Simulation summary

copper silver sulfide (AgCuS) (#63) by DFT-PBEsol => formation energy -0.11 eV/atom
Ir₂Sc₄Zn (#166) by optB88-vdW (remark: doubtful: it includes the strain energy of another functional's geometry) => formation energy -0.84 eV/atom
Au3NbS3Se (R3m) by LAK (remark: doubtful: it includes the strain energy of another functional's geometry) => formation energy -0.43 eV/atom
Cl₆OsTl (#166) by DFT-PBEsol => formation energy -0.61 eV/atom
Al₆IrNiPt₂ (#156) by optPBE-vdW => formation energy -0.87 eV/atom
F₁₂K₂OsRu (#5) by DFT (r2SCAN) (remark: doubtful: it includes the strain energy of another functional's geometry) => formation energy -2.14 eV/atom
Co₂Fe₂Pt₃ (#12) by hybrid DFT (HSE06) (remark: doubtful: the cell isn't fully relaxed) => formation energy -0.40 eV/atom
AgCuMg₃Y₃Zn (#174) by AM05 (remark: doubtful: it includes the strain energy of another functional's geometry) => formation energy -0.24 eV/atom
chromium dinitride (CrN₂) (#194) by RPA@r2SCAN => formation energy -0.22 eV/atom
TlY₂Zn₂ (#127) by hybrid DFT (HSE06) => formation energy -0.43 eV/atom
MgSi₄Sr (#191) by rSCAN (remark: doubtful: it includes the strain energy of another functional's geometry) => formation energy -0.06 eV/atom
S₃Sb (#63) by vdW-DF-C09 (remark: doubtful: it includes the strain energy of another functional's geometry) => formation energy -0.34 eV/atom
AgPd2Zn (P4/mmm), started as P4/mmm by DFT-PBEsol => formation energy -0.35 eV/atom
CoFe₆Ni₇ (#123) by PET-OMat-S (machine-learned potential) => formation energy -0.05 eV/atom
Al₂Hf₂Ni₃Pd (#156) by DFT (r2SCAN) => formation energy -0.70 eV/atom
Au₂Ba₃P₄ (#12) by DFT (r2SCAN) => formation energy -0.94 eV/atom